Calculated properties

Within r2SCAN+rVV10, single-layer α-In2Se3 (tetrahedral In down)/Zn(10-10) is found to have an E_vac(with sheet) − E_vac(without sheet) of 1.27 eV.